Calculated properties

| crystal | space group | theory | electronic DOS in a window of about ±0.2 eV centered on the Fermi energy [states/eV per atom] | average Fermi velocity [10⁵ m/s] | arithmetic mean of the Voigt and Reuss shear moduli [GPa] | Hill-averaged Young's modulus [GPa] | C11 [GPa] | C12 [GPa] |
|---|---|---|---|---|---|---|---|---|
| ScNiZnAl | F$\bar{4}$3m | HSE12 | 0.304 | 6.341 | 50.85 | 132.9 | 157.3 | 92.99 |